Calculated properties

r²SCAN+rVV10 predicts that a nanosheet of boron nitride (P6̄m2) (layer number N = 1) has an electron affinity of 0.86 eV. When BN (cubic, F-43m) is measured, the electron affinity is -0.3 eV.

LDA gives the (001) surface of rock-salt PbS (Fm-3m) (8.8 Å film) an electron affinity of 3.79 eV. In the lab, PbS (Fm-3m) shows an electron affinity of 4.6 eV (300 K).

PBE+D3(BJ) predicts that a nanosheet of ordered AlTe₀.₅Se₀.₅ (R3m) (4 monolayers) (remark: doubtful) has an electron affinity of 4.24 eV.

PBE predicts that the (100) surface of ZrGeO4 (Cmmm) (9.8 Å film) has an electron affinity of 6.86 eV.

PBEsol gives the (112̄0) CuPt-ordered GaAs₀.₅Sb₀.₅ surface (4.2 Å thin film) an electron affinity of 3.84 eV.

HSE06@PBE predicts that a nanosheet of ordered SiAs₀.₅P₀.₅ (Cm) (2 monolayers) (remark: doubtful) has an electron affinity of 3.76 eV.

HSE06 predicts that the (101̄0) wurtzite indium nitride surface (6.2 Å thin film) has an electron affinity of 4.39 eV. In the lab, InN (P63mc) shows an electron affinity of 5.8 eV.

LDA predicts that a nanosheet of Bi₂InSbTe₆ (Cm) (2 monolayers) (remark: doubtful) has an electron affinity of 4.78 eV.